DFT results

When an In atom (bonded to 6 O; 2.97 Å from the defect) at an O vacancy (charge +2; the missing O was bonded to 4 In; nearest metals In at 2.0 Å, In at 2.5 Å, In at 2.9 Å, In at 3.0 Å and Zn at 3.2 Å) in non-crystalline In-Zn oxide of metal composition In:Zn = 5:1 is calculated with r²SCAN (remark: such values missed their lab check, which had only other elements; a learned potential made the glass; includes a lasting rearrangement of the glass), the C_Q(¹¹⁵In) is -283 MHz and the asymmetry ηQ of the quadrupole coupling tensor is 0.28.
We ran r²SCAN ΔSCF on r²SCAN+rVV10 geometries on a Cl atom (bonded to 3 Pt of the surface) of the adsorbed product of the step BCl3 → BCl2* + Cl* on clean Pt(111) surface (θ = 0.94 nm⁻²) (remark: not checked against measurements; the program warned about the relaxation's electronic state; the product may have lower forms) and found that its BE(Cl 2p3/2) + Φ(adsorbate-free surface) − BE(Cl 2p3/2, Cl bonded to B in BCl3 gas) is -2.65 eV, its Cl 2p3/2 BE shift, initial-state part (adsorbate-free surface WF added, reference: Cl bonded to B in gas-phase BCl3) is 1.30 eV and its Cl 2p3/2 BE shift due to final-state effects, referenced to Cl bound to B in BCl3 vapor (WF of the adsorbate-free surface added to the BE) is -3.95 eV.
We ran HSE06 on r²SCAN+rVV10 geometries on the polar Pca2₁ phase of HfO2 with 12.5 cat.% Y and 6.25 cat.% W (0 GPa, one Hf26Y4W2O64 quasirandom supercell, spatially uniform +P to −P switching, cross-plane oxygen motion through Pbcm) (remark: not checked against measurements) and found that its activation barrier for ferroelectric switching is 205.3 meV per formula unit.
When a Ga atom (with a share of the trapped electrons; neighbours O at 1.90, 1.93 and 1.97 Å; nearest metal Ga at 2.50 Å; 1.87 Å from the defect) at an O vacancy holding one H (charge -1; as H on metal; the missing O was bonded to 3 Ga; nearest metals Ga at 1.7 Å, Ga at 1.9 Å, Ga at 2.1 Å, Ga at 3.1 Å and Ga at 3.3 Å) in non-crystalline Ga2O3 is calculated with HSE06 on r²SCAN geometries (remark: such values missed their lab check; a learned potential made the glass; metals trap two of the electrons; includes a lasting rearrangement of the glass), the ⁷¹Ga C_Q is -28.0 MHz and the asymmetry ηQ of the quadrupole coupling tensor is 0.42.